Simulation summary

Formula, Symmetry, System, Theory, Remark, Result
monoclinic Ba3NF3, P21/m, N_i, hybrid DFT (HSE06), further charges may be stable, E(3+/2+) - E_VBM 0.14 eV; E_CBM - E(3+/2+) 2.14 eV; E(2+/+) - E_VBM 0.28 eV; E_CBM - E(2+/+) 2.00 eV; E(+/0) - E_VBM 1.20 eV; donor ionization energy (+/0) 1.07 eV
Zn2SiO4-II, -, Al_Si, r2SCAN with HSE06 band edges, further charges may be stable, acceptor ionization energy (0/-) 1.64 eV; E_CBM - E(0/-) 3.09 eV
hexagonal CuDy3GeSe7, P63, Va_Ge, hybrid DFT (HSE06), 4f levels left out, E(2-/4-) - E_VBM 1.48 eV; E_CBM - E(2-/4-) 0.56 eV
tetragonal In2AgPSe2, I-4m2, Ag_In, r2SCAN+rVV10 with HSE06 band edges, further charges may be stable, E(-/2-) - E_VBM 0.84 eV; E_CBM - E(-/2-) 0.01 eV